DFT results

[CrF2(OH)3(H2O)]²⁻(aq), spin-3/2 octahedral complex by ωB97M-V/SMD//B3LYP-D4 with no outer waters => Cr IAO atomic charge 1.54 e, average net charge per F ligand from IAO population analysis -0.77 e, average IAO charge per hydroxide ligand -0.70 e, OH2 ligand group charge from intrinsic atomic orbital analysis 0.10 e, most positive H atomic charge (IAO) 0.423 e, spin density condensed to the chromium atom 2.87
aqueous [Cr(NH3)3(H2O)3]³⁺ ion, spin-3/2 octahedral complex by ωB97M-V/SMD//B3LYP-D4 with no outer waters => Cr IAO atomic charge 1.55 e, average IAO charge per NH3 ligand 0.29 e, average IAO charge per water ligand 0.20 e, most positive H atomic charge (IAO) 0.451 e, spin density condensed to the chromium atom 3.05
aqueous [CrCl(H2O)4]⁺, square pyramidal, quintet by ωB97M-V/SMD//B3LYP-D4 with no outer waters => Cr IAO atomic charge 1.22 e, Cl ligand charge (IAO) -0.70 e, average IAO charge per water ligand 0.12 e, most positive H atomic charge (IAO) 0.442 e, spin density condensed to the chromium atom 3.90
aqueous-phase [Cr(HO2)2(OH)(H2O)3], octahedral, quartet, ligand bound by 2 O, protonated at O ×2; ligand, in any protonation state: peroxide by ωB97M-V/SMD//B3LYP-D4 with no outer waters => Cr IAO atomic charge 1.46 e, average IAO charge per HO2 ligand -0.64 e, average IAO charge per water ligand 0.13 e, net charge of the coordinated OH group in the intrinsic atomic orbital basis -0.58 e, most positive H atomic charge (IAO) 0.437 e, spin density condensed to the chromium atom 2.92
aqueous-phase [CrOF4(H2O)], six-coordinate, distorted octahedral, singlet spin state by ωB97M-V/SMD//B3LYP-D4 with no outer waters => Cr IAO atomic charge 1.70 e, average net charge per F ligand from IAO population analysis -0.42 e, oxo ligand charge (IAO) -0.10 e, OH2 ligand group charge from intrinsic atomic orbital analysis 0.10 e, most positive H atomic charge (IAO) 0.428 e
[CrO2F3]− in water, trigonal bipyramid, spin singlet by ωB97M-V/SMD//B3LYP-D4 with no outer waters => Cr IAO atomic charge 1.59 e, average net charge per F ligand from IAO population analysis -0.59 e, average IAO charge per oxo ligand -0.41 e
aqueous-phase [CrCl2(H2O)3], square pyramidal, quintet by ωB97M-V/SMD//B3LYP-D4 with no outer waters => Cr IAO atomic charge 1.13 e, average net charge per Cl ligand from IAO population analysis -0.73 e, average IAO charge per water ligand 0.11 e, most positive H atomic charge (IAO) 0.436 e, spin density condensed to the chromium atom 3.89
[CrO2F3(OH)]²⁻(aq), six-coordinate, distorted octahedral, singlet spin state by ωB97M-V/SMD//B3LYP-D4 with no outer waters => Cr IAO atomic charge 1.54 e, average net charge per F ligand from IAO population analysis -0.72 e, net charge of the coordinated OH group in the intrinsic atomic orbital basis -0.46 e, average IAO charge per oxo ligand -0.45 e, most positive H atomic charge (IAO) 0.382 e